Calculated properties

r2SCAN predicts that a (11-20)-oriented surface of rhombohedral ZnTiF6 [R-3] (13.3 Å film) (remark: doubtful: it includes the strain energy of another functional's geometry) has an E_surf of 0.84 J/m2. PBEsol gives a (010)-oriented surface of orthorhombic KHg2AlS4 [I222] (11.2 Å film) an E_surf of 0.17 J/m2. HSE06 gives the (10-10) surface of Rh5Co [P-3m1] (6.9 Å film) (remark: doubtful: it includes the strain energy of another functional's geometry) an E_surf of 2.10 J/m2. SevenNet-l3i5 (machine-learned potential) predicts that a (001)-oriented surface of tetragonal GdNbO4 [I41/a] (11.0 Å film) has an E_surf of 0.72 J/m2. HSE06 gives a (100)-oriented surface of tetragonal ZrWCoSi2 [I-4m2] (7.5 Å film) (remark: doubtful: it includes the strain energy of another functional's geometry) an E_surf of 2.44 J/m2. AM05 predicts that a (101)-oriented surface of tetragonal W4Rh5Zn [P4/mmm] (5.4 Å film) (remark: doubtful: it includes the strain energy of another functional's geometry) has an E_surf of 3.29 J/m2. r2SCAN+SOC predicts that a (010)-oriented surface of triclinic Ba2Se3 [P-1] (9.8 Å film) (remark: doubtful: it includes the strain energy of another functional's geometry) has an E_surf of 0.45 J/m2. HSEsol predicts that a (10-10)-oriented surface of trigonal V2Mo3Cr4 [P-3m1] (10.9 Å film) (remark: doubtful: it includes the strain energy of another functional's geometry) has an E_surf of 3.72 J/m2. r2SCAN predicts that the (10-10) surface of MnFeAs [P-62m] (5.4 Å film) has an E_surf of 1.34 J/m2. PBEsol predicts that a (100)-oriented surface of tetragonal SrMg2InSn [I4mm] (11.7 Å film) has an E_surf of 0.83 J/m2. PET-OMat-S (machine-learned potential) gives a (110)-oriented surface of orthorhombic Ni3Sn2Sb [Cmcm] (5.9 Å film) an E_surf of 1.09 J/m2. HSE06 gives the (11-20) surface of Y4Ag2InGa [R-3m] (7.7 Å film) (remark: doubtful: it includes the strain energy of another functional's geometry) an E_surf of 1.09 J/m2. HSE06 gives a (100)-oriented surface of orthorhombic W4Mo4Cr [Fmmm] (8.8 Å film) (remark: doubtful: it includes the strain energy of another functional's geometry) an E_surf of 3.50 J/m2. LDA predicts that a (100)-oriented surface of tetragonal Ti5ZnSb2 [I4/mcm] (10.4 Å film) (remark: doubtful: it includes the strain energy of another functional's geometry) has an E_surf of 1.83 J/m2. HSE06 predicts that a (100)-oriented surface of monoclinic CoCuAl [P21/m] (15.4 Å film) (remark: doubtful: it includes the strain energy of another functional's geometry) has an E_surf of 1.76 J/m2. PET-OMat-S (machine-learned potential) predicts that the (110) surface of NaAlSe2 [I-42d] (9.4 Å film) has an E_surf of 0.38 J/m2.